Within harmonic transition-state theory on rev-vdW-DF2, SiCl₃(ads) → SiCl₂(ads) + Cl(ads) on the Rh(100) surface (remark: this method missed its lab check on barriers) is found to have a log10 of the forward rate constant in s⁻¹ at 200 °C of 11.9, a log10 of the forward rate constant in s⁻¹ at 300 °C of 12.0, a log10 of the forward rate constant in s⁻¹ at 400 °C of 12.0 and a log10(k_rev/s⁻¹) at 300 °C, per site at unit coverages of 3.7.
Within harmonic transition-state theory on RPBE//rev-vdW-DF2, (CH₃)₃CNH₂* → CH₃C(CH₂)(CH₃)NH₂* + H* on Ir(111) precovered with 7.8 CO/nm² (lateral cell area: 1.03 nm²) (remark: the layer rearranges into a higher form than its reference, and a lower one may exist; may be too fast, as any rise to the separated fragments isn't counted; the reactant is unbound in this method, so this means little) is found to have a log10 of the forward rate constant in s⁻¹ at 200 °C of -2.5, a log10 of the forward rate constant in s⁻¹ at 300 °C of 0.1 and a log10 of the forward rate constant in s⁻¹ at 400 °C of 2.0.
Within harmonic transition-state theory on rev-vdW-DF2, the reaction Ru(C6H6)(tmm)* → Ru(C6H6)* + tmm* on Ru(0001) precovered with 7.5 NH per nm² (1.59 nm² cell, tmm: trimethylenemethane) (remark: this method missed its lab check on clean surfaces' barriers; the layer has a lower arrangement that the search missed; the barrier may be too high, as the path starts above the reactants' lowest state; may be too fast, as any rise to the separated fragments isn't counted) is found to have a log10 of the forward rate constant in s⁻¹ at 200 °C of -9.6, a log10 of the forward rate constant in s⁻¹ at 300 °C of -5.9, a log10 of the forward rate constant in s⁻¹ at 400 °C of -3.2 and a log10 of the probability of reaction per impinging gas molecule at 300 °C, provided the layer does not block it of -15.0.
the Langmuir–Hinshelwood step MoF₅* + H* → MoF₄* + HF* on the (110) surface of Mo precovered with 10.7 H per nm² (lateral cell area: 1.12 nm²) was studied in harmonic transition-state theory on r²SCAN+rVV10//rev-vdW-DF2 (remark: the same calculation in rev-vdW-DF2 missed its lab check on clean surfaces' barriers; an adsorbed state may be short-lived; only an estimate, as no saddle converged; may be too fast, as any rise to the separated fragments isn't counted), where its log10 of the forward rate coefficient in s⁻¹ per surface site at 200 °C, for unit coverages of the reactants equals -5.7, its log10 of the forward rate coefficient in s⁻¹ per surface site at 300 °C, for unit coverages of the reactants equals -2.2 and its log10 of the forward rate coefficient in s⁻¹ per surface site at 400 °C, for unit coverages of the reactants equals 0.2.